DFT results

Crystal & Symmetry & Case & Functional & Result & experiment \\
\hline
Co5KO8 & No. 11 & no spin & r2SCAN+U & density ρ 5.20 g cm⁻³ & - \\
Ag3Y3Ba2NaTe9 & No. 63 & (011) facet & PBEsol & γ_surf 0.37 J/m^2 & - \\
Ag2Rb4H3I4F5 & No. 1 & (01-1) facet & r2SCAN+rVV10 & γ_surf 0.25 J/m^2 & - \\
Ni8La15SrO32 & No. 1 & (001) facet, on: anion & r2SCAN+U & H adsorption energy at an anion site -1.20 eV & - \\
Gd2O3 & No. 166 & - & r2SCAN & rigidity modulus 29 GPa; E 81 GPa & Gd2O3 (monoclinic, C2/m): shear modulus = 58 GPa (polycrystal, 293 K, zero porosity, read from graph); Gd2O3 (phase not stated): Young's modulus = 124 GPa (ceramic, containing about 2% Tb, sintered at 1500 C) \\
La2O3 & P-4m2 & - & r2SCAN & E_f -3.52 eV per atom & La2O3 (A-type hexagonal, P-3m1): formation enthalpy = -1793.7 kJ/mol \\
NbRuO4 & No. 60 & - & r2SCAN & density ρ 6.49 g cm⁻³; cohesive energy 6.10 eV per atom & - \\
AlGa2Ni4Si4P & No. 111 & (111) facet, no spin & r2SCAN & γ_surf 1.23 J/m^2 & - \\
SnSi2S5 & No. 92 & - & r2SCAN+rVV10 & density ρ 2.98 g cm⁻³; formation energy with respect to competing phases 18 meV/atom; cohesive energy 4.24 eV per atom & - \\
WV2Ti & No. 225 & - & r2SCAN & bulk modulus 162 GPa & - \\
FeGd2N3 & No. 71 & - & r2SCAN & E_f -1.30 eV per atom & - \\
W7KSi6N18 & No. 12 & - & r2SCAN & weighted surface energy of the Wulff shape 0.39 J/m^2; fractional area of the dominant set of symmetry-equivalent faces on the Wulff polyhedron 88 %; flatness of the equilibrium crystal shape 13.69; elongation of the equilibrium morphology 1.05; degree of sphericity of the equilibrium crystal habit 0.36 & - \\
Ti5ScN3 & No. 12 & neutral nitrogen monovacancy, N-rich & PBEsol & formation energy E_f 4.73 eV & - \\
Cu2La2BaO7 & No. 139 & - & r2SCAN & net magnetization 0.00 μB per atom & - \\
HfPbO3 & No. 167 & - & r2SCAN & E_f -2.75 eV per atom & - \\
Ti2Si2AsTe & No. 129 & - & r2SCAN & E_f -0.65 eV per atom & - \\